formula	system	functional	remark	result
Zn2SnO4 (P4122) with a 3.12% W fraction on the Zn sublattice (7.7×10²⁰ cm⁻³)	periodic array of neutral dopants, site beside 6 O, at the undoped r2SCAN lattice, site symmetry 2, no spin-orbit coupling	LAK on r2SCAN geometries	the same calculation in HSE06 missed its lab check	cc component of the optical mass tensor for undoped host bands rigidly filled to the same electron density 0.403 m_e; basal-plane (⊥ c) electron conductivity mass of the pristine host under equivalent rigid-band n-type doping 0.398 m_e
H-capped Si0.5Ge0.5(100)-(2×1) surface (one H per dimer atom) to which 19.6 O per nm² have been added	recoil ejection of SiO from the surface, kick along the outward normal to the group SiO as a whole with ligands that it shared with its neighbours, which has 2 Si-O, 1 Si-Ge and 1 O-Si bonds to the surface and whose Si lies 4.75 Å below the highest atom, 1.22 nm² cell at 0 K, one trajectory after a recoil of 16.37 eV	r2SCAN molecular dynamics	may be off, as the trajectory didn't conserve energy well	local moment μ(SiO) (within atomic spheres, t = 121.59 fs) 0.00 μB; local moment μ(SiO) (within atomic spheres, t = 154.59 fs) 0.00 μB; local moment μ(SiO) (within atomic spheres, t = 192.09 fs) 0.00 μB; local moment μ(SiO) (within atomic spheres, t = 229.59 fs) 0.00 μB; local moment μ(SiO) (within atomic spheres, t = 265.59 fs) 0.00 μB
formation of [PdBr(H2O)3]⁺ from [Pd(H2O)4]²⁺ and Br⁻ in water with loss of H2O	-	r2SCAN-D4/SMD//B3LYP-D4 with 12 explicit outer waters	the same calculation in ωB97M-V/SMD missed its lab check; the method's mean absolute error on like measurements is 2.9 log units; a structure keeps a stray imaginary mode	log K for binding at 25 °C 6.0
tungsten(IV) selenide	recoiling W atom, 2H polytype, bonded to 6 Se, 150-atom cell at 0 K, at r2SCAN+rVV10's lattice, kicked along [-0.32 1 -0.68 -0.47], 16° from pointing at a bonded neighbour, on a line that passes 0.7 Å from the Se atom 2.4 Å ahead	r2SCAN molecular dynamics	-	max. PKA displacement (E_PKA = 6.91 eV) 0.80 Å; max. PKA displacement (E_PKA = 9.95 eV) 1.00 Å; max. PKA displacement (E_PKA = 14.3 eV) 1.89 Å; max. PKA displacement (E_PKA = 17.2 eV) 2.58 Å; max. PKA displacement (E_PKA = 20.6 eV) 3.04 Å; max. PKA displacement (E_PKA = 24.8 eV) 3.63 Å
P_Si–H complex near the Si(001)/Si2N2O interface	3.5 Å into the Si from interface 1	r2SCAN	one site in one model; an unsure charge correction; the same calculation in HSE06 missed its lab check	+2/+1 trap level above the silicon valence band edge 0.41 eV
single In atom adsorbed at a close-packed step of Ir(100)	-	r2SCAN+rVV10	-	closest Ir contact distance at the base of the step 2.79 Å; Bader charge at the step's foot 0.66 e; Hirshfeld spin moment, absolute value, at the step's foot 0.00 μB
*Si3H8 decomposition to *SiH3SiH2 + *SiH3 over the Si-terminated (10-12) facet of NbSi2 already covered by 5.2 I adatoms per nm²	1.53 nm² cell	rev-vdW-DF2	this method missed its lab check on clean surfaces' barriers; an adsorbed state may be short-lived; DFT didn't follow the whole path	E_TS − E_IS, with the adsorbed reactant as initial state 0.90 eV
pristine TiN (100) facet	intact adsorbed SOCl2, coverage 0.86 per nm²	r2SCAN on r2SCAN+rVV10 geometries	partly dissociated, with a bond stretched by over 18%; at best metastable, as a reacted form is lower	electron work function (EWF) with adsorbate 4.22 eV
monoclinic (P21/c) ZrO2 with Y on 6.25% of the cation sites and Mo on 3.12% of the cation sites	stress-free, one quasi-random Zr29Y2MoO64 cell	r2SCAN+rVV10	not checked against measurements	polycrystalline bulk modulus in the Hill approximation 157 GPa; Hill average of the shear modulus, μ_H 89 GPa
unsupported (001) nanosheet comprising 6 cationic layers of m-HfO2 (P21/c)	2×1 cell, bare, doped with 1 N for O and 1 F for O per 53 Å² cell, dopants in the second cation layer	one-shot HSE06 on r2SCAN+rVV10 orbitals and geometries	not checked against measurements	N incorporation energy from HF and NH3 with H2O formed 1.834 eV per N
sapphire (aluminum(III) oxide)	Mg-on-Al substitution complexed with a Cl-on-O substitution, charge +1, spin 1/2, about C1 symmetry, nucleus: Al with 5 O at 1.77 to 2.02 Å and 1 Cl at 2.26 Å, 2.02 Å from the atom with the most spin	DD-PBE0 on HSE06 geometries	this charge is never the stable one; the sign means little, as η is near 1	quadrupole coupling constant C_Q(²⁷Al) -5.81 MHz
Si30B8O72 model of borosilicate glass with four B for every 15 Si	one N2 molecule, at one cell's bottleneck, in a ring of 6 Si, 2 B and 8 O atoms, centred 1.99 Å from the nearest atom of the undisturbed glass, closest contact N to O 2.64 Å, at the transition state	r2SCAN+rVV10	the glass is a bond-switching model	highest harmonic frequency of the guest (host atoms fixed) 2490 1/cm; guest harm. vib. freq. (2nd highest, glass fixed) 270 1/cm; harmonic wavenumber ν̃ of the 3rd highest guest mode in a rigid glass matrix 210 1/cm; guest harm. vib. freq. (4th highest, glass fixed) 110 1/cm; guest harm. vib. freq. (5th highest, glass fixed) 70 1/cm
polar orthorhombic (Pca21) Hf0.5Zr0.5O2 with Y on 6.25% of the cation sites and H on 3.12% of the anion sites	stress-free, one quasi-random Hf15Zr15Y2O62H2 cell, lowest unconstrained path found for polarization reversal in 32 formula units	HSE06 on r2SCAN+rVV10 geometries	not checked against measurements	switching barrier E_b 55.5 meV per formula unit
InF3(01-12) facet	ligand transfer F* + B(CH3)3 → CH3* + BF(CH3)2, which hands CH3 to a top In atom (originally bonded to 6 F), 1.17 nm² cell	transition-state theory on HSE06-D3(BJ)//r2SCAN+rVV10	r2SCAN+rVV10 missed its lab check on barriers; the products lie above the transition state	log10 of the rate constant (s⁻¹) from the adsorbed state at 150 °C 11.8; log10 of the rate constant (s⁻¹) from the adsorbed state at 250 °C 12.1
cubic diindium trioxide	Se-on-O substitution, charge +4, Se relaxed off the site, like an interstitial beside a vacancy	HSE06	-	interatomic distance from Se to each of its 2 nearest O among the neighbours of Se and of its original site 1.76 Å; spring constant for stretching between selenium and each of the 2 closest oxygen atoms adjacent to it or to its initial position 21.3 eV/Å²; d(Se–In) for the nearest In atom among the neighbours of Se and of its original site 2.63 Å; radial force constant for the shortest Se–In contact (counting In atoms neighbouring Se or its unrelaxed site) 6.4 eV/Å²; d(Se–In) for the 2nd closest In neighboring Se or its starting site 3.03 Å; Se–In stretching force constant for the 2nd nearest In atom among the neighbors of Se and of its initial site 2.0 eV/Å²
Si on the Al site at the coincidence interface between IrAl(110) and O-terminated α-quartz SiO2(0001)	one solute atom per 1.27 nm², matched at 10:6 surface cells, rotated by 0°, SiO2 strained by 1.4% and -0.6%	r2SCAN	this method missed its lab check; an idealized interface, with no sites tried inside the SiO2; the partner has distorted; the host has moments that may be an artifact; the conductor would break within itself first; the fracture surfaces are metastable; the bare oxygen-rich face may have a lower form	ΔW_sep per solute atom (Rice-Wang), solute on the IrAl fracture surface, negative for embrittlement -0.48 eV; change in work of separation per unit area, solute on the IrAl fracture surface -0.06 J/m^2